Simulation summary

MgZr2 (R-3m) (r2SCAN structure) was studied in LAK + Boltzmann transport with a constant mean free path (remark: not checked against measurements), where its [ρ(B) − ρ(0)]/ρ(0) (orbital, B ⊥ J, mean of three axes, Bλ = 100 T nm) equals 0.60 %, its [ρ(B) − ρ(0)]/ρ(0) (orbital, B ⊥ J, mean of three axes, Bλ = 1000 T nm) equals 34 %, its longitudinal Lorentz-force magnetoresistance Δρ/ρ_0 (three-axis mean, B × mean free path = 100 T nm) equals 0.50 % and its longitudinal Lorentz-force magnetoresistance Δρ/ρ_0 (three-axis mean, B × mean free path = 1000 T nm) equals 23 %. Within r2SCAN-D4//PBE0-D3(BJ), the gas-phase reaction Hf(MeCp)2Me(OMe) + NH3 → Hf(MeCp)2Me(NH2) + MeOH (remark: not checked against measurements) is found to have a heat of reaction at 298 K (ΔH, negative if exothermic) of 64.7 kJ/mol. Within DD-PBE0 on HSE06 geometries, the (As(N) + Vac(Ga)) complex in hexagonal GaN (charge -2, spin 1/2, about Cs symmetry, nucleus: N with 3 Ga at 1.87 to 1.88 Å, 2.77 Å from the atom with the most spin, mean of 3 alike) is found to have a ¹⁴N Fermi contact hyperfine constant of 21.2 MHz, a ¹⁴N dipolar HFCC A_dip (A∥ = A_iso + 2A_dip) of 5.91 MHz, a quadrupolar coupling constant C_Q for nitrogen-14 of -1.61 MHz and a spin density integrated over the atom's Voronoi cell of 0.119 electrons. F_O in a-InGaZnO4 (cooling rate 270 K/ps) (average of 4 sites where the defect anion has 2 In and 1 Ga neighbors, Fermi level at the CBM, relative to ½F2 and ½O2) was studied in HSE06 (remark: a learned potential made the glass; not checked against measurements; some of its traps are shallow in r2SCAN, and may ionise in a larger cell), where its energy required to form the defect in charge state -1 equals 0.46 eV.